First-principles data

gaseous C2H3, name: vinyl radical by ωB97X-D3(BJ) -> zero-point energy 1.003 eV, lowest normal-mode frequency (harmonic) 716 cm⁻¹, maximum harmonic vibrational wavenumber 3259 cm⁻¹
isolated slab with 5 metal-atom layers built from bulk P21/c HfO2 in the (-111) orientation, each surface carrying 1 added HF per 44 Å² by r2SCAN+rVV10 (remark: not checked against measurements) -> E_surf (mean of both faces, relative to the crystal and free HF at 0 K) 0.69 J/m², excess energy over the bulk monoclinic (P21/c) polymorph and free HF molecules at 0 K 187.2 meV per cation, total-energy change on adsorption per HF added to the pristine slab (negative if stabilizing) -2.219 eV
AbA-BaB-stacked antiparallel bilayer with WS2 on top of MoS2, sites lettered from the bottom, anions in capitals, strained to a common lattice, doped by two symmetric gates, carriers at 300 K, atoms held fixed, steps are vacuum above minus below, each extrapolated to the plane midway between the outermost atoms by rev-vdW-DF2 (remark: the same calculation in r2SCAN+rVV10 missed its lab check) -> potential jump when doped with 3×10¹³ h⁺/cm² 75.4 mV, potential jump when doped with 1×10¹³ h⁺/cm² 50.0 mV, potential jump when doped with 0.3×10¹³ h⁺/cm² 39.3 mV, electrostatic potential difference across the undoped stack 34.3 mV, step in electrostatic potential with 0.3×10¹³ excess electrons per cm² 55.2 mV, step in electrostatic potential with 1×10¹³ excess electrons per cm² 94.2 mV
amorphous InGaZnO4, O atom (bonded to 2 In, 1 Ga and 1 Zn; 3.33 Å from the defect) at interstitial H (charge -1; as a hydroxyl; nearest metals Ga at 2.6 Å, Zn at 2.6 Å, Zn at 2.8 Å, In at 2.9 Å and In at 3.1 Å) by r2SCAN (remark: not checked against measurements; a learned potential made the glass; metals trap two of the electrons, and in HSE06 such forms are almost never as stable as charge +1; without the cell's charged background, about 0.2 eV higher per unit of positive charge; with the core hole its sign may differ) -> initial-state O 1s core-level binding energy shift relative to the O average in the defect-free film -0.35 eV, change in the atom's initial-state O 1s binding energy on introducing the defect 0.02 eV
gaseous CrCl2⁻, sextet, anion of: chromium dichloride by ωB97X-D3(BJ) -> Hirshfeld charge of the chromium atom 0.04 e, Hirshfeld partial charge on each chlorine atom -0.52 e, Hirshfeld Nα − Nβ for the Cr atom 4.79, Hirshfeld spin population on each Cl atom 0.10
tetragonal (P42/nmc) phase of ZrO2 doped with In on 6.25% of cation sites, with 1.56% of the O sites vacant for charge compensation, zero external stress, random alloy modelled by one Zr30In2O63 SQS by r2SCAN+rVV10 (remark: not checked against measurements) -> calculated energy gap (counting any defect levels) 4.14 eV
P substituting for Ni at the Σ5 (210)[001] symmetric tilt grain boundary in NiAl with the CsCl structure, solute coverage of one atom per 0.73 nm² by r2SCAN (remark: not checked against measurements; the host has moments that may be an artifact) -> change in Griffith work of interfacial separation per solute atom (Rice-Wang, negative if embrittling), solute kept at the site where cleavage finds it -1.44 eV, ΔW_sep (solute at its as-cleaved surface site) -0.31 J/m², surface binding energy of the solute with respect to a substitutional site in bulk NiAl, solute left in place on cleavage, negative for binding -2.93 eV
clean Co(0001), ordered monolayer of the carboxylic acid C5H10O2 (R-COOH → RCOO* + ½ H2, R = butyl), coverage 4.76 molecules nm⁻², 1 per surface cell by rev-vdW-DF2 (remark: this kind of calculation missed its lab check) -> adlayer thickness from the outermost atom of the uncoated surface to that of the adsorbates, disregarding hydrogen 7.0 Å
amorphous SiO2 surface carrying 4.1 × 10¹⁴ OH/cm², band of the bend of OH bonded to Si (mixed with the Si-O stretch of OH bonded to Si; motion of the slab's own bonds; the 4th highest in wavenumber of 4 such; one mode per cell) at the reacting site before the step O-H* + SiMe3(NMe2) → O-SiMe2(NMe2)* + CH4, 1.5 nm² surface cell by r2SCAN+rVV10 (remark: not checked against measurements; one small patch, and a learned potential made the glass; less sure, as it couples to atoms that were held) -> IR band intensity per simulation cell (electric field along the surface normal) 14 km/mol
the 180° domain wall on (11-20) in wurtzite AlP, the armchair inversion boundary, at +3% biaxial strain across the polar axis by HSE06 on r2SCAN+rVV10 geometries (remark: not checked against measurements) -> DW energy 187.4 mJ/m², Peierls barrier of the domain wall per unit area 217.1 mJ/m²
InCl3 + SiH2Cl2 → InHCl2 + SiHCl3 (gas-phase ligand exchange) by PBE0-D3(BJ)//ωB97X-D3(BJ) (remark: not checked against measurements) -> enthalpy of activation at 298 K (singlet pathway, from separated reactants) 57.5 kJ/mol
diamond cubic Si [Fd-3m], interstitial C, charge 0, atom: C with 3 Si at 1.73 to 1.81 Å, part of the defect by r2SCAN ΔSCF (remark: such values missed their lab check; one k-point can split like atoms by about 0.3 eV; r2SCAN's shift here is over 100% off that measured for like bonds) -> C 1s core-level binding energy shift relative to substitutional C on the Si site in charge state 0 -2.44 eV, C 1s BE shift due to initial-state effects, relative to the C-on-Si defect at q = 0 -2.44 eV, final-state contribution to the C 1s core-level shift relative to C on the Si site in charge state 0 0.00 eV